Within HSE, N_O point defect close to the interface of amorphous Al2O3 on amorphous InGaZnO4 (mixed Al/In coordination (2 Al, 2 In), 0.4 Å inside a-Al2O3 from interface 2) (remark: one site in one model) is found to have a net spin moment (charge state +3) of 2 μB, a length of the N atom's shortest bond, to O (charge state +3) of 1.228 Å, an intrinsic atomic orbital (IAO) charge of the N atom (charge state +3) of -0.12 e and a largest Hirshfeld spin of one atom, on N (charge state +3) of 0.98 μB.
a vacant oxygen site near the boundary between (001)-oriented SnO and its amorphous Al2O3 overlayer (z = 3.8 Å into a-Al2O3 (z = 0 at interface 2), bonding neighbors: 3 Al) was studied in HSE06+D3(BJ) (remark: one site in one model), where its net spin moment (charge state +1) equals 1 μB, its shortest distance across the vacancy, Al-Al (charge state +1) equals 2.71 Å and its largest Hirshfeld spin of one atom, on Al (charge state +1) equals 0.46 μB.
Within HSE, the (V_O + F) complex near the interface of Al-doped HfO2/SiO2 on Si(001) (0.5 Å into the amorphous SiO2 from interface 2, the first interface of SiO2 with HfO2) (remark: one site in one model; the passivant doesn't stay bonded at the defect) is found to have a net spin moment (charge state -1) of 0.00 μB, a length of the F atom's shortest bond, to Al (charge state -1) of 1.881 Å and an intrinsic atomic orbital (IAO) charge of the F atom (charge state -1) of -0.53 e.
a Ga vacancy near the interface of HfO2 on GaN(0001) (1.6 Å into the GaN from interface 2, the N face, (000-1), of GaN against HfO2, at a site bonded to 4 N) was studied in HSE (remark: one site in one model), where its net spin moment (charge state +1) equals 0.00 μB and its shortest distance across the vacancy, N-N (charge state +1) equals 1.23 Å.
a Si dangling bond (backed by two O and one Si) with added Cl near the interface of SiO2 on Si(111) (depth in a-SiO2 = 1.4 Å, relative to interface 1) was studied in HSE (remark: one site in one model), where its net spin moment (charge state 0) equals 0.00 μB, its length of the Cl atom's shortest bond, to Si (charge state 0) equals 2.078 Å and its intrinsic atomic orbital (IAO) charge of the Cl atom (charge state 0) equals -0.29 e.
Within HSE, a Si dangling bond (backed by three C) with added SH near the interface of SiO2 on the polar faces of 4H-SiC (model 3) (0.7 Å deep in 4H-SiC, interface 1, Si-face (0001) 4H-SiC/SiO2) (remark: one site in one model; its depth differs with its charge) is found to have a net spin moment (charge state 0) of 0.00 μB.
a Si dangling bond (backed by two O and one Ge) near the interface of SiO2 on Ge(001) (1.1 Å into the amorphous SiO2 from interface 2) was studied in HSE (remark: one site in one model), where its net spin moment (charge state -1) equals 0.00 μB, its length of the Si atom's shortest bond, to O (charge state -1) equals 1.662 Å and its intrinsic atomic orbital (IAO) charge of the Si atom (charge state -1) equals 0.76 e.
Within HSE, a vacant Ge site near the interface between a SiO2 layer and the underlying Si0.75Ge0.25(110) held at the in-plane lattice constant of Si (4.6 Å from the interface 2 plane, in Si0.75Ge0.25, coordinated to 4 Si) (remark: one site in one model; the defect moves or rebonds away from this site) is found to have a net spin moment (charge state +1) of 1 μB, a shortest distance across the vacancy, Si-Si (charge state +1) of 2.36 Å and a largest Hirshfeld spin of one atom, on Si (charge state +1) of 0.41 μB.
an N vacancy with added H near the interface of Si3N4 on the polar faces of Al0.25Ga0.75N (within Al0.25Ga0.75N at 1.4 Å from interface 1, formed by Si3N4 and the metal-polar (0001) surface of Al0.25Ga0.75N) was studied in HSE (remark: one site in one model; the passivant doesn't stay bonded at the defect; its depth differs with its charge), where its net spin moment (charge state +4) equals 0.00 μB, its length of the H atom's shortest bond, to N (charge state +4) equals 1.029 Å and its intrinsic atomic orbital (IAO) charge of the H atom (charge state +4) equals 0.32 e.
Within HSE, V_O–2F complex near the interface of a-HfO2 on a-InGaZnO4 (depth in a-InGaZnO4 = 2.0 Å, relative to interface 2) (remark: one site in one model) is found to have a net spin moment (charge state +1) of 1 μB and a largest Hirshfeld spin of one atom, on O (charge state +1) of 0.75 μB.
Within HSE, an Al vacancy close to the SiO2/Al0.25Ga0.75N interface for the two polar orientations of Al0.25Ga0.75N (depth 3.1 Å into Al0.25Ga0.75N from interface 1 (metal-face Al0.25Ga0.75N(0001)/SiO2 interface), bonded to 4 N) (remark: one site in one model) is found to have a net spin moment (charge state -2) of 1 μB, a shortest distance across the vacancy, N-N (charge state -2) of 3.47 Å and a largest Hirshfeld spin of one atom, on N (charge state -2) of 0.76 μB.
Within HSE, the N_O substitutional defect near the Al2O3/GaN(0001) interface (a-Al2O3 on Ga-face GaN(0001), interface 1, 1.1 Å into the a-Al2O3, 2 Al + 1 Ga neighbours) (remark: one site in one model; its depth differs with its charge) is found to have a net spin moment (charge state +1) of 0.00 μB, a length of the N atom's shortest bond, to O (charge state +1) of 1.526 Å and an intrinsic atomic orbital (IAO) charge of the N atom (charge state +1) of -0.67 e.